delafossite AgAlO₂ [R-3m, #166], vacant silver site
functional: the study of a defect (r²SCAN, against HSE06's band edges)
defect formation energy at mid-gap under the most favorable growth conditions: 0.84 eV

Be₂AlO₂N [P-3m1, #164], oxygen-on-nitrogen antisite defect
functional: the study of a defect (r²SCAN, against HSE06's band edges)
defect formation energy at mid-gap under the most favorable growth conditions: 0.85 eV